shorted FeCAP made of (001)-oriented Pca21 Hf0.5Zr0.5O2 and (111)-oriented, tantalum-terminated TaN electrodes, 8 cation planes thick, ordered alloy, rock-salt TaN strained to fit the film, abrupt single-domain model, polarization counted from cubic fluorite, with 1/2 H added for each outermost cation at its top interface, polarized toward the top interface, planes counted from the interface that the polarization points away from by r2SCAN+rVV10 (remark: not checked against measurements; an electrode reconstructed) -> mean net Bader charge on the cations of cation layer 1 2.28 e, mean net Bader charge on the cations of cation layer 2 2.66 e, mean net Bader charge on the cations of cation layer 3 2.67 e, mean net Bader charge on the cations of cation layer 4 2.67 e, mean net Bader charge on the cations of cation layer 5 2.67 e, mean net Bader charge on the cations of cation layer 6 2.67 e
Ir(111)/Pca2_1-Hf0.5Zr0.5O2(111)/Ir(111) junction in short circuit, 6 cation planes thick, ordered alloy, fcc Ir strained to fit the film, abrupt single-domain model, polarization counted from cubic fluorite, polarized from bottom to top, with one O vacancy in the outermost layer at the top interface, one per 45 Å², neutral cell, planes counted from the interface that the polarization points away from by r2SCAN+rVV10 (remark: not checked against measurements) -> mean net Bader charge on the cations of cation layer 1 2.60 e, mean net Bader charge on the cations of cation layer 2 2.67 e, mean net Bader charge on the cations of cation layer 3 2.67 e, mean net Bader charge on the cations of cation layer 4 2.67 e, mean net Bader charge on the cations of cation layer 5 2.67 e, mean net Bader charge on the cations of cation layer 6 2.47 e
a shorted capacitor of wurtzite Al0.67Sc0.33N (0001) between Ti-ended TiN(111) electrodes, 8 cation planes thick, ordered alloy with zigzag chains of the rarer cation, rock-salt TiN strained to fit the film, single domain, with Al in place of the metal of the electrode's first plane at its top interface, polarized away from the top interface, planes counted from the interface that the polarization points away from by r2SCAN+rVV10 (remark: not checked against measurements; the electrode is strained by up to 5.6%; an interface reacted) -> mean net Bader charge on the cations of cation layer 1 1.35 e, mean net Bader charge on the cations of cation layer 2 2.19 e, mean net Bader charge on the cations of cation layer 3 2.23 e, mean net Bader charge on the cations of cation layer 4 2.23 e, mean net Bader charge on the cations of cation layer 5 2.23 e, mean net Bader charge on the cations of cation layer 6 2.23 e
ferroelectric o-phase (Pca21) ZrO2 (111) layer between two grounded Ru (0001) contacts, 6 cation planes thick, hcp Ru strained to fit the film, abrupt single-domain model, polarization counted from cubic fluorite, with 1/2 O added for each outermost cation at its top interface, polarized toward the top interface, planes counted from the interface that the polarization points away from by r2SCAN+rVV10 (remark: not checked against measurements) -> mean net Bader charge on the cations of cation layer 1 2.58 e, mean net Bader charge on the cations of cation layer 2 2.68 e, mean net Bader charge on the cations of cation layer 3 2.68 e, mean net Bader charge on the cations of cation layer 4 2.68 e, mean net Bader charge on the cations of cation layer 5 2.68 e, mean net Bader charge on the cations of cation layer 6 2.62 e
NiAl(001)/KNbO3(001)/NiAl(001) capacitor (P4mm film, Ni-terminated electrodes) under short-circuit boundary conditions, 16 cation planes, lower termination NbO2, upper termination KO, CsCl-structured NiAl electrodes epitaxially strained to the film, no intermixing, single domain, P away from the lower interface, planes counted from the lower interface, from which P points away by r2SCAN+rVV10 (remark: not checked against measurements) -> mean net Bader charge on the cations of cation layer 1 2.58 e, mean net Bader charge on the cations of cation layer 2 0.84 e, mean net Bader charge on the cations of cation layer 3 2.84 e, mean net Bader charge on the cations of cation layer 4 0.83 e, mean net Bader charge on the cations of cation layer 5 2.85 e, mean net Bader charge on the cations of cation layer 6 0.83 e
MFM capacitor at 0 V (ferroelectric: tetragonal P4mm BaTiO3 (001), both electrodes: Pt (001)), 17 cation planes thick, ending in TiO2, fcc Pt strained to fit the film, abrupt single-domain model, with Al in place of all the outermost cations at its top interface, polarized toward the top interface, reached by spontaneous reversal from the opposite polarity, planes counted from the interface that the polarization points away from by r2SCAN+rVV10 (remark: not checked against measurements) -> mean net Bader charge on the cations of cation layer 1 2.18 e, mean net Bader charge on the cations of cation layer 2 1.57 e, mean net Bader charge on the cations of cation layer 3 2.29 e, mean net Bader charge on the cations of cation layer 4 1.56 e, mean net Bader charge on the cations of cation layer 5 2.30 e, mean net Bader charge on the cations of cation layer 6 1.56 e
shorted FeCAP made of (001)-oriented Pca21 ZrO2 and (111)-oriented, titanium-terminated TiN electrodes, 8 cation planes thick, rock-salt TiN strained to fit the film, abrupt single-domain model, polarization counted from cubic fluorite, with 1/2 O removed and 1/2 N added for each outermost cation at its top interface, polarized away from the top interface, planes counted from the interface that the polarization points away from by r2SCAN+rVV10 (remark: not checked against measurements) -> mean net Bader charge on the cations of cation layer 1 2.28 e, mean net Bader charge on the cations of cation layer 2 2.68 e, mean net Bader charge on the cations of cation layer 3 2.68 e, mean net Bader charge on the cations of cation layer 4 2.68 e, mean net Bader charge on the cations of cation layer 5 2.68 e, mean net Bader charge on the cations of cation layer 6 2.67 e
(0001)-oriented wurtzite Al0.67Sc0.33N between shorted (110)-oriented molybdenum electrodes, 8 cation planes thick, ordered alloy with zigzag chains of the rarer cation, bcc Mo strained to fit the film, abrupt single-domain model, polarized from bottom to top, with one N moved from the film's outermost layer into the electrode at the bottom interface, one per 83 Å², neutral cell, planes counted from the interface that the polarization points away from by r2SCAN+rVV10 (remark: not checked against measurements) -> mean net Bader charge on the cations of cation layer 1 2.07 e, mean net Bader charge on the cations of cation layer 2 2.23 e, mean net Bader charge on the cations of cation layer 3 2.23 e, mean net Bader charge on the cations of cation layer 4 2.22 e, mean net Bader charge on the cations of cation layer 5 2.23 e, mean net Bader charge on the cations of cation layer 6 2.23 e
a shorted capacitor of polar (Pca21) Hf0.5Zr0.5O2 (001) between W(110) electrodes, 8 cation planes thick, ordered alloy, bcc W strained to fit the film, abrupt single-domain model, polarization counted from cubic fluorite, polarized from bottom to top, with one added O atom between cation planes 4 and 5 from the bottom, one per 79 Å², neutral cell, planes counted from the interface that the polarization points away from by r2SCAN+rVV10 (remark: not checked against measurements) -> mean net Bader charge on the cations of cation layer 1 2.45 e, mean net Bader charge on the cations of cation layer 2 2.67 e, mean net Bader charge on the cations of cation layer 3 2.67 e, mean net Bader charge on the cations of cation layer 4 2.67 e, mean net Bader charge on the cations of cation layer 5 2.67 e, mean net Bader charge on the cations of cation layer 6 2.67 e
a shorted capacitor of wurtzite Al0.67Sc0.33N (0001) between Pt(111) electrodes, 8 cation planes thick, ordered alloy with zigzag chains of the rarer cation, fcc Pt strained to fit the film, abrupt single-domain model, with Ti in place of the metal of the electrode's first plane at its top interface, polarized away from the top interface, planes counted from the interface that the polarization points away from by r2SCAN+rVV10 (remark: not checked against measurements; an electrode reconstructed) -> mean net Bader charge on the cations of cation layer 1 2.15 e, mean net Bader charge on the cations of cation layer 2 2.22 e, mean net Bader charge on the cations of cation layer 3 2.23 e, mean net Bader charge on the cations of cation layer 4 2.23 e, mean net Bader charge on the cations of cation layer 5 2.22 e, mean net Bader charge on the cations of cation layer 6 2.23 e
ferroelectric o-phase (Pca21) Hf0.5Zr0.5O2 (001) layer between two grounded Ru (0001) contacts, 8 cation planes thick, ordered alloy, hcp Ru strained to fit the film, abrupt single-domain model, polarization counted from cubic fluorite, polarized from bottom to top, with one O vacancy in the outermost layer at the top interface, one per 79 Å², neutral cell, planes counted from the interface that the polarization points away from by r2SCAN+rVV10 (remark: not checked against measurements; the electrode is strained by up to 5.9%) -> mean net Bader charge on the cations of cation layer 1 2.57 e, mean net Bader charge on the cations of cation layer 2 2.67 e, mean net Bader charge on the cations of cation layer 3 2.67 e, mean net Bader charge on the cations of cation layer 4 2.67 e, mean net Bader charge on the cations of cation layer 5 2.67 e, mean net Bader charge on the cations of cation layer 6 2.67 e
shorted FeCAP made of (001)-oriented Pca21 Hf0.5Zr0.5O2 and (100)-oriented, oxygen-terminated RuO2 electrodes, 8 cation planes thick, ordered alloy, rutile RuO2 strained to fit the film, abrupt single-domain model, polarization counted from cubic fluorite, with 1/2 O removed for each outermost cation at its top interface, polarized away from the top interface, planes counted from the interface that the polarization points away from by r2SCAN+rVV10 (remark: not checked against measurements) -> mean net Bader charge on the cations of cation layer 1 2.61 e, mean net Bader charge on the cations of cation layer 2 2.66 e, mean net Bader charge on the cations of cation layer 3 2.67 e, mean net Bader charge on the cations of cation layer 4 2.67 e, mean net Bader charge on the cations of cation layer 5 2.67 e, mean net Bader charge on the cations of cation layer 6 2.67 e
shorted FeCAP made of (001)-oriented Pca21 HfO2 and (111)-oriented, titanium-terminated TiN electrodes, 8 cation planes thick, rock-salt TiN strained to fit the film, abrupt single-domain model, polarization counted from cubic fluorite, with 1 O removed for each outermost cation at its top interface, polarized away from the top interface, planes counted from the interface that the polarization points away from by r2SCAN+rVV10 (remark: not checked against measurements) -> mean net Bader charge on the cations of cation layer 1 1.55 e, mean net Bader charge on the cations of cation layer 2 2.65 e, mean net Bader charge on the cations of cation layer 3 2.66 e, mean net Bader charge on the cations of cation layer 4 2.66 e, mean net Bader charge on the cations of cation layer 5 2.66 e, mean net Bader charge on the cations of cation layer 6 2.65 e
ferroelectric o-phase (Pca21) Hf0.5Zr0.5O2 (001) layer between two grounded V (110) contacts, 8 cation planes thick, ordered alloy, bcc V strained to fit the film, abrupt single-domain model, polarization counted from cubic fluorite, polarized from bottom to top, with one O moved from the film's outermost layer into the electrode at the bottom interface, one per 79 Å², neutral cell, planes counted from the interface that the polarization points away from by r2SCAN+rVV10 (remark: not checked against measurements) -> mean net Bader charge on the cations of cation layer 1 2.28 e, mean net Bader charge on the cations of cation layer 2 2.67 e, mean net Bader charge on the cations of cation layer 3 2.67 e, mean net Bader charge on the cations of cation layer 4 2.67 e, mean net Bader charge on the cations of cation layer 5 2.67 e, mean net Bader charge on the cations of cation layer 6 2.67 e